Simulation summary

* W5Si3/Ge(110): DFT-r2SCAN specific interface energy γi 1.41 J/m^2
* HfGa2/4H-SiC(000-1): DFT-r2SCAN specific interface energy γi 1.86 J/m^2
* La2Sn5/CdTe(110): DFT-r2SCAN specific interface energy γi -0.17 J/m^2
* ScNi2Ga/Ge(111): DFT-r2SCAN specific interface energy γi -0.77 J/m^2
* ZrB12 on GaN(0001): DFT-r2SCAN specific interface energy γi 0.51 J/m^2
* Pd2B/β-Ga2O3(100): DFT-r2SCAN specific interface energy γi 1.43 J/m^2
* ZrGa on c-BN(110): DFT-r2SCAN specific interface energy γi 2.86 J/m^2
* NbPd3/GaP(100): DFT-r2SCAN specific interface energy γi 0.58 J/m^2
* ScRu/Ga2AsSb(001): DFT-r2SCAN specific interface energy γi -0.41 J/m^2
* YSn3/SiGe(100): DFT-r2SCAN specific interface energy γi 0.16 J/m^2
* TaPd2 on InP(110): DFT-r2SCAN specific interface energy γi 0.57 J/m^2
* V3Rh/AlGaN2(0001): DFT-r2SCAN specific interface energy γi 0.93 J/m^2
* NbNi3/β-Ga2O3(100): DFT-r2SCAN specific interface energy γi -0.13 J/m^2
* Zr3Cu4Si2/Ge(100): DFT-r2SCAN specific interface energy γi 0.39 J/m^2
* YAg on InAs(001): DFT-r2SCAN specific interface energy γi -1.35 J/m^2
* MgY/AlGaN2(0001): DFT-r2SCAN specific interface energy γi -0.45 J/m^2